DFT results

compound & case & functional & remark & log10 of the equilibrium fractional coverage by the intact molecule at 250 °C, ignoring reactions \\
\hline
amorphous SiO2 with 4.1 OH per nm² & W(CO)6 adsorbed on a full inhibitor layer of (dimethylamino)trimethylsilane (bound by SiMe3(NMe2) + H* → SiC3H9* + C2H7N; 2.8 per nm²), 1.45 nm² cell, gas at 10 Pa & transition-state theory on rev-vdW-DF2//r2SCAN+rVV10 & not checked against measurements; one patch of a glass that a learned potential made; the slab has a lower form; with estimated vibrations & -9.1 \\